compound & space group & method & net moment [μB per atom] \\
\hline
LaCu2Ge2 & I4/mmm & r2SCAN & 0.0 \\